Simulation summary

## CaLaPS (R3m)
r²SCAN+rVV10 and r²SCAN results
largest thickness-shear coupling k²: 0.2 %
largest effective transverse piezoelectric coefficient of a clamped film: 0.13 C m⁻²
maximum piezoelectric energy-harvesting figure of merit (FOM): 0.11 GPa

## monoclinic CaAl2SiO6 (C2)
r2SCAN results
largest thickness-shear coupling k²: 0.3 %
largest effective transverse piezoelectric coefficient of a clamped film: 0.18 C m⁻²
maximum piezoelectric energy-harvesting figure of merit (FOM): 0.43 GPa

## CdZnSeS (P3m1)
r2SCAN results
largest thickness-shear coupling k²: 4.5 %
largest effective transverse piezoelectric coefficient of a clamped film: 0.44 C m⁻²
maximum piezoelectric energy-harvesting figure of merit (FOM): 2.2 GPa

## monoclinic Zn2Si2SbAs3 (C2)
r2SCAN results
largest thickness-shear coupling k²: 0.2 %
largest effective transverse piezoelectric coefficient of a clamped film: 0.17 C m⁻²
maximum piezoelectric energy-harvesting figure of merit (FOM): 0.2 GPa

## monoclinic ordered Ga0.75Al0.25N (Pm)
r2SCAN results
largest thickness-shear coupling k²: 2.6 %
largest effective transverse piezoelectric coefficient of a clamped film: 0.68 C m⁻²
maximum piezoelectric energy-harvesting figure of merit (FOM): 5.1 GPa

## rhombohedral Zn3FeInO6 (R3m)
r²SCAN+U and HSE06 results
largest thickness-shear coupling k²: 0.8 %
largest effective transverse piezoelectric coefficient of a clamped film: 0.27 C m⁻²
maximum piezoelectric energy-harvesting figure of merit (FOM): 0.71 GPa

## orthorhombic ordered Ga0.5Al0.5N (Pmc21)
r2SCAN results
largest thickness-shear coupling k²: 3.2 %
largest effective transverse piezoelectric coefficient of a clamped film: 0.75 C m⁻²
maximum piezoelectric energy-harvesting figure of merit (FOM): 6.3 GPa

## tetragonal MgBeSn2As4 (I-4)
r²SCAN+rVV10 and r²SCAN results
largest thickness-shear coupling k²: 0.0 %
largest effective transverse piezoelectric coefficient of a clamped film: 0.07 C m⁻²
maximum piezoelectric energy-harvesting figure of merit (FOM): 0 GPa

## hexagonal Ba2Ge5Si3O18 (P-6)
r2SCAN results
largest thickness-shear coupling k²: 0.1 %
largest effective transverse piezoelectric coefficient of a clamped film: 0.08 C m⁻²
maximum piezoelectric energy-harvesting figure of merit (FOM): 0.09 GPa

## BaTa2N4 (Cc)
r2SCAN results
largest thickness-shear coupling k²: 25.8 %
largest effective transverse piezoelectric coefficient of a clamped film: 1.31 C m⁻²
maximum piezoelectric energy-harvesting figure of merit (FOM): 12.9 GPa

## trigonal LaPdSbO6 (P312)
r2SCAN results
largest thickness-shear coupling k²: 2.6 %
largest effective transverse piezoelectric coefficient of a clamped film: 0.68 C m⁻²
maximum piezoelectric energy-harvesting figure of merit (FOM): 3.4 GPa

## hexagonal Ca7H12Cl2 (P-6)
r2SCAN results
largest thickness-shear coupling k²: 0.9 %
largest effective transverse piezoelectric coefficient of a clamped film: 0.22 C m⁻²
maximum piezoelectric energy-harvesting figure of merit (FOM): 0.54 GPa

## In4As3P (Pmm2)
r²SCAN+rVV10 and r²SCAN results
largest thickness-shear coupling k²: 0.1 %
largest effective transverse piezoelectric coefficient of a clamped film: 0.06 C m⁻²
maximum piezoelectric energy-harvesting figure of merit (FOM): 0 GPa

## tetragonal FeVSbO6 (P42nm)
r²SCAN+U and HSE06 results
largest thickness-shear coupling k²: 0.0 %
largest effective transverse piezoelectric coefficient of a clamped film: 0.08 C m⁻²
maximum piezoelectric energy-harvesting figure of merit (FOM): 0.02 GPa

## monoclinic AgGaTeSe (Cc)
r²SCAN+rVV10 and r²SCAN results
largest thickness-shear coupling k²: 1.9 %
largest effective transverse piezoelectric coefficient of a clamped film: 0.25 C m⁻²
maximum piezoelectric energy-harvesting figure of merit (FOM): 0.6 GPa

## trigonal La6Ge2RuS14 (P3)
r2SCAN results
largest thickness-shear coupling k²: 3.4 %
largest effective transverse piezoelectric coefficient of a clamped film: 0.72 C m⁻²
maximum piezoelectric energy-harvesting figure of merit (FOM): 3.1 GPa